Computed values

| formula | space group | system | theory | remark | result |
|---|---|---|---|---|---|
| triclinic Ag2HPS4 | P1, #1 | Si_P, 1 in 4 | LDA | doubtful: it includes the strain energy of another functional's geometry | substitution energy -0.7 eV |
| Ba3Ag5 | - | thin (110)-oriented layer, about 9 Å thick | HSE | - | work function 2.6 eV |
| orthorhombic Sr2CaMgCl8 | Immm, #71 | - | rSCAN | doubtful: it includes the strain energy of another functional's geometry | energy of mixing from SrCaCl4 and SrMgCl4 in the Cmmm structure 2.398 meV/atom |
| cubic Fe3Ni20B6 | Fm-3m, #225 | neutral B_Ni (12-fold site), 29-atom cell | r²SCAN | - | density of states within about 0.4 eV of the Fermi level 0.648 states/eV per atom; spin polarisation near the Fermi level -31.04 %; net spin moment of the cell 14.47 μB; largest spin moment on one atom 3.385 μB |
| RhTeCl | C2/m | sheet, 1 layer | TASK | - | electron affinity 4.0 eV |
| (001) aragonite CaCO3 surface | - | 11.9 Å film | GGA-PBEsol | - | electron affinity 0.9 eV |
| YAgS2 | P-421m | (001) surface, 8.2 Å film | r2SCAN+SOC | - | ionization energy 5.7 eV |
| orthorhombic B4P3N | Imm2, #44 | - | r2SCAN-L | doubtful: it includes the strain energy of another functional's geometry | energy of mixing from BN and BP in the Fmm2 structure 176.2 meV/atom |
| (101) tetragonal BaAg4Zn4 surface | I4/m, #87 | 8.1 Å film | HSE | - | density of states within about 0.2 eV of the Fermi level 0.334 states/eV per atom |
| La3Rh2 | R-3 | neutral Rh vacancy, 30-atom cell, Rh-rich | r2SCAN+SOC | doubtful: it includes the strain energy of another functional's geometry | formation energy 1.7 eV |
| orthorhombic MgIn2ZnSn2 | Ibam, #72 | - | r2SCAN+rVV10 | - | computed band gap 0.0 eV |
| CsRbCaCl4 | - | thin (100)-oriented layer, about 8 Å thick, with Ba for the outermost Ca | GGA-PBEsol | - | mean distance to the nearest neighbour 2.943 Å; height between the outermost atoms 8.608 Å; distance from a replaced site to the nearest atom of the rest of the film 2.930 Å |